First-principles data

| formula | symmetry | case | theory | remark | result |
|---|---|---|---|---|---|
| AlGa3N2P2 | R3m | - | PET-OMat-S (machine-learned potential) | - | elastic modulus C44 54.78 GPa; ν_VRH 0.259; calculated Vickers hardness (empirical relation) 8.591 GPa |
| InAl4P2As3 | Cm | - | PET-OMat-S (machine-learned potential) | - | enthalpy of formation -0.47 eV per atom |
| Y2Rh2Zn | C2/c | (010) surface, 10.6 Å film | HSEsol | - | density of states within about 0.2 eV of the Fermi energy 0.452 states/eV per atom |
| MnBaS2O8 | R-3 | Cl substitutional on O (3-fold site), substitution level 1/32 | DFT-r2SCAN | doubtful | theoretical gap between the highest occupied and lowest unoccupied levels 1.265 eV |
| (100) ZnSr2NAs surface | P21/m | film thickness 13.0 Å | PBEsol+U | - | electron affinity 1.82 eV |
| Zr8Ge2C3N3 | P-3m1 | - | BEEF-vdW | - | density of states within about 0.4 eV of the Fermi energy 0.310 states/eV per atom |
| β-NaFeO2-type magnesium silicon nitride | - | Ir substitutional on Mg, substitution level 1/8 | r²SCAN+rVV10 | - | net spin magnetization integrated over the cell 1 μ_B; maximum site-projected spin moment 0.483 μ_B |
| (100) Cr3Zn2O8 surface | C2/m | film thickness 4.7 Å | DFT-r2SCAN | - | average nearest-neighbour interatomic distance 1.880 Å; slab thickness d between the centres of the outermost atoms 2.931 Å; closest atom–atom distance 1.868 Å |
| (110) W2VGeSi5 surface | I4mm | film thickness 6.8 Å | DFT-PBEsol | - | density of states within about 0.2 eV of the Fermi energy 0.760 states/eV per atom |
| Bi2Sb4SeTe8 | Cm | sheet, 2-layer slab | PBEsol+D3 | doubtful | electron affinity 4.32 eV |
| TaV3Co2 | Fmm2 | - | DFT-r2SCAN | - | V–neighbour distance averaged over the 15 closest atoms 2.823 Å |
| Al2InSc2N5 | Imm2 | neutral vacant Sc site (site 2 of 2), 50-atom host supercell | DFT-r2SCAN | - | average outward displacement of the defect's nearest neighbors 0.098 Å; max. displacement of host atoms 0.207 Å |
| Li5HF4 | R-3m | Zn substitutional on Li (site 2 of 3), substitution level 1/20 | DFT-r2SCAN | - | net spin magnetization integrated over the cell 1 μ_B |
| Al11FeLa | P-1 | neutral La interstitial, 26-atom host supercell | HSE12 | - | density of states within about 0.4 eV of the Fermi energy 0.372 states/eV per atom |
| In4GaPAs4 | Cm | (010) surface, 6.3 Å film | r²SCAN+rVV10 | - | ionization potential 5.21 eV |
| BaSr3S4 | P4/mmm | (110) surface, 12.2 Å film | r²SCAN+D3(BJ) | - | electron affinity 1.78 eV |
| Rh6MnSc | Pmmm | - | DFT-r2SCAN | - | a 3.853 Å; b-axis length 5.445 Å; lattice constant c 5.448 Å |
| K2NiF4-type dicalcium germanate | - | - | DFT-r2SCAN | - | average electron effective mass 0.44 mₑ |
| (010) In2Ni2Ca surface | C2/m | film thickness 8.0 Å | DFT-HSE06 | - | density of states within about 0.2 eV of the Fermi energy 0.464 states/eV per atom |
| Ti2CN | P3m1 | Hf substituting for Ti (site 6 of 6), 1 in 24 | DFT-HSE06 | - | substitution energy E_sub 0.33 eV |
| SnZrTe4 | P2/m | sheet, layer number N = 1 | HSE06+D3(BJ) | doubtful: it includes the strain energy of another functional's geometry | enthalpy of formation -0.35 eV per atom |
| Al2Ru | I4/mmm | vanadium substitutional on Al, substitution level 1/18 | DFT-r2SCAN | - | a 3.103 Å; lattice constant c 8.597 Å; average distance from the impurity site to the 14 nearest atoms 2.803 Å; relative change in volume per atom 0.534 % |
| ZnRu2V | Immm | - | DFT-PBEsol | - | mean atomic volume 13.1 Å³/atom |
| Sn2Mg2P3As | C2 | Si substitutional on P (site 1 of 2), substitution level 1/12 | rVV10 | - | net spin magnetization integrated over the cell 1 μ_B; maximum site-projected spin moment 0.187 μ_B |